First-principles data

## CH3CCCCH3 on the mixed aluminum/rhodium-terminated RhAl (110) surface
rev-vdW-DF2 results
remark: this method missed its lab check
formation energy referenced to gas-phase CH4 and H2: 5.38 eV

## interstitial H near the interface of amorphous HfO2 on amorphous InGaZn4O7, 3.4 Å into the amorphous InGaZn4O7 from interface 1, bonded to 1 O at charge +1, bonded to 2 Zn at charge -1, Fermi level at the VBM of amorphous InGaZn4O7, against H2 molecules
HISS results
remark: one site in one model; a charge may be bound only by the small cell; not checked against measurements
defect formation energy in charge state 0: 2.57 eV

## CH3CH2CHC adsorbate on Ni(111)
RPBE//rev-vdW-DF2 results
remark: the same calculation in rev-vdW-DF2 missed its lab check
formation energy referenced to gas-phase CH4 and H2: 4.29 eV

## CH3C-precovered Rh(111) (4.0 CH3C per nm²) with adsorbed HCOO, slab cell with a surface area of 1.01 nm²
RPBE//rev-vdW-DF2 results
remark: the same calculation in rev-vdW-DF2 missed its lab check on clean surfaces
E_f [H2O(g)/CH4(g)/H2(g) reference]: 2.19 eV
shift in adsorption energy vs. the clean surface (positive if weaker): 0.19 eV

## N on O's site in amorphous Ga-Zn oxide (Ga:Zn = 2:1), at an O site originally bonded to Ga at 1.89 Å, Ga at 1.93 Å, Ga at 1.96 Å, Fermi level at the conduction band minimum, against ½N2 and ½O2
HSE06 results
remark: a learned potential made the glass; not checked against measurements, and a related check on crystals missed; a single hole may be bound too weakly; one site in one model
formation energy in charge state 0: 4.67 eV

## self-trapped holes (peroxide, charge state +2) in amorphous In-Ga-O (In:Ga = 3:1), at most a few Å from an O site at E_VBM, starting coordination 3 × In (r = 2.01, 2.09, 2.11 Å), μe at the CBM, vs. the perfect film
HSE06 results
remark: a learned potential made the glass; not checked against measurements, and a related check on crystals missed; one site in one model
formation energy in charge state +2: 2.30 eV

## Cl_i in a-In-Ga-Zn-O (In:Ga:Zn = 2:1:1), where at charge -1 it settles as chloride, Cl forming 2.58 Å and 2.65 Å bonds to In, Fermi level at the bottom of the conduction band, ½Cl2 as the reference state
DD-PBE0 results
remark: a learned potential made the glass; not checked against measurements; one site in one model
formation energy in charge state -1: -2.00 eV

## Rh(acac) adsorbed on Si-terminated MnP-type RhSi(011) (axes b < a < c), acac: acetylacetonate
RPBE//rev-vdW-DF2 results
remark: the same calculation in rev-vdW-DF2 missed its lab check
E_f (vs. Rh(s), CH4(g), H2O(g), H2(g)): 5.59 eV